DFT results

crystal  symmetry  system  functional  remark  result
MgTiO3  C2/m  +3% biaxial strain in the (001) plane  DFT-r2SCAN  -  hole mass (harmonic mean over directions) 2.943 m_e; energy relative to the unstrained cell 14.42 meV/atom; mean in-plane stress, positive in tension 6.754 GPa
ErFe4Ge2  Pnnm, no. 58  -  DFT-PBE  -  volume 14.7 Å³ per atom
cubic MgZnAl$_4$O$_8$  F$\bar{4}$3m  +3.6% equibiaxial strain in (001)  PET-OMAD-S (machine-learned potential)  -  volume 9.8 Å³ per atom
monoclinic Ga$_2$Al$_5$As$_7$  C2  +1.5% equibiaxial strain in (100)  DFT-PBE  -  mean electron mass 0.09 electron masses
Pt2CoNiAl4  P4/mmm  -  DFT-r2SCAN  -  density of states within about 0.2 eV of the Fermi level 0.385 states/eV per atom
orthorhombic RuCuAl$_4$  Cmmm  +1% equibiaxial strain in (100)  PET-MAD-S 1.6 (machine-learned potential)  -  energy relative to the unstrained cell 1.969 meV/atom; mean in-plane stress, positive in tension 2.271 GPa
rock-salt TiN  Fm-3m  -1.5% uniaxial strain along [001]  DFT-PBEsol  -  lowest optical phonon at the zone centre (negative if imaginary) 526.1 cm⁻¹
CoAl2  P-3m1  -  EAM (force field)  doubtful: it relaxed to a cell whose proportions differ from the given one's by over 8%  elastic constant C44 41.31 GPa; Poisson's ratio (Hill average) 0.298; longitudinal speed of sound in a polycrystal 5.957 km/s; transverse speed of sound in a polycrystal 3.196 km/s; elastic Debye temperature 434.6 K